Formula	System	Theory	Remark	Result
non-crystalline In-Ga oxide of metal composition In:Ga = 3:1	O atom (bonded to 3 In and 1 Ga; 2.38 Å from the defect) at an O vacancy holding two H (charge +2; as one H on metal and a hydroxyl; the missing O was bonded to 1 In and 2 Ga; nearest metals Ga at 1.7 Å, Ga at 2.2 Å, In at 2.4 Å, In at 3.2 Å and Ga at 3.4 Å)	HSE06 on r2SCAN geometries	such values missed their lab check; a learned potential made the glass; includes a lasting rearrangement of the glass	quadrupole coupling C_Q of ¹⁷O -2.99 MHz
single Hf adatom on D022-Al3Hf(101) with Al termination	most stable termination, unreconstructed	GGA-PBEsol	not checked against measurements; its lowest form is Hf on Al's site plus Al adatom	effective formation energy (against the bulk, stoichiometric crystal at 300 °C) 1.52 eV
amorphous InGaZnO4 (cooled at 3 K/ps)	O atom (bonded to 1 In, 2 Ga and 1 Zn; 2.61 Å from the defect) at an O vacancy holding two H (charge +2; as one H on metal and a hydroxyl; the missing O was bonded to 3 In and 1 Zn; nearest metals In at 2.1 Å, In at 2.1 Å, In at 2.6 Å, Zn at 2.7 Å and Ga at 3.2 Å)	HSE06 on r2SCAN geometries	such values missed their lab check; a learned potential made the glass	quadrupole coupling C_Q of ¹⁷O 1.95 MHz
gas-phase reaction AlCl2(OSiH3) → AlCl2 + OSiH3	-	a collision-limit estimate on PBE0-D3(BJ)	not checked against measurements	log10 of an upper bound on the high-pressure rate constant in s⁻¹ (200 °C) -39.6; log10 of an upper bound on the high-pressure rate constant in s⁻¹ (300 °C) -29.5; log10 of an upper bound on the high-pressure rate constant in s⁻¹ (400 °C) -22.4
(Al2Ga)≡N• dangling bond near the Si3N4/polar Al0.25Ga0.75N interfaces	0.8 Å into the Al0.25Ga0.75N from interface 2, the N face, (000-1), of Al0.25Ga0.75N against Si3N4, total charge +1, reaction: N-H + H on an anion → bare N + H2	HSE	one path at one site in one model; not checked against measurements	energy of the initial state relative to the neutral dangling bond alone, H2 in the gas and a hole at the valence edge of Al0.25Ga0.75N -5.99 eV
H–O bond cleavage in adsorbed OH on Ru(10-15), leaving H* and O*	-	harmonic transition-state theory on r2SCAN+rVV10//rev-vdW-DF2	the same calculation in rev-vdW-DF2 missed its lab check on barriers	log10 of the forward rate constant in s⁻¹ (200 °C) 4.7; log10 of the forward rate constant in s⁻¹ (300 °C) 6.1; log10 of the forward rate constant in s⁻¹ (400 °C) 7.1; log10 of the backward rate constant in s⁻¹ (300 °C, per site at unit coverages) 1.7
hexagonal gallium nitride	diffusion of N-site F via N vacancies, path: the lowest for long-range travel within one plane, charge +3	HSE	the pair may not be bound; a rival form or path lies close; not checked against measurements	lowest principal value of the saddle's elastic dipole less the ground state's orientation average (positive if it expands the crystal) -0.1 eV; middle principal value of the saddle's elastic dipole less the ground state's orientation average (positive if it expands the crystal) 5.1 eV; highest principal value of the saddle's elastic dipole less the ground state's orientation average (positive if it expands the crystal) 12.9 eV
aqueous-phase conversion of [Cd(OH)3(H2O)]⁻ to [Cd(OH)4]²⁻ with release of H⁺	-	ωB97M-V/C-PCM//B3LYP-D4 with no outer waters and a literature proton hydration energy	the same calculation in ωB97M-V/SMD missed its lab check; a structure keeps a stray imaginary mode	pKa at 25 °C 19.4